Calculations on LuFe₂ in Fd3̄m, #227 with r²SCAN yield a computed bandgap energy of 0.0 eV.
With r2SCAN+rVV10, we obtain for AlB₃N₄ in C2/m, #12 ((001) in-plane biaxial strain of -0.5%) (remark: doubtful: the cell may not be fully relaxed) a computed bandgap energy of 3.1 eV.
With PBE+SOC, we obtain for a sheet of TaWS2Se2 (+1.6% uniaxial strain in its plane, at right angles to a shortest lattice vector) a computed bandgap energy of 0.0 eV.
Calculations on WMoS₃Se in P3m1, #156 ((0001) in-plane biaxial strain of +3%) with GLLB-SC yield a computed bandgap energy of 0.8 eV.
Calculations on YSc₂AlN₄ in Cm, #8 ((100) in-plane biaxial strain of -0.75%) with DFT-LDA yield a computed bandgap energy of 0.3 eV.
Calculations on alpha-quartz SiO2 in P3221 (+1.6% biaxial strain in the (0001) plane) with SCAN yield a computed bandgap energy of 6.6 eV. In experiments on unstrained SiO2 (quartz, P3121), the band gap is 9.0 eV (approximate).
Calculations on Sn₂F₃I in Cmcm, #63 (uniaxial strain ε = -0.5% along [100]) with HSE06@PBE yield a computed bandgap energy of 2.9 eV.
Calculations on W₃VS₅Se₃ in P3m1, #156 with rev-vdW-DF2 yield a computed bandgap energy of 0.0 eV.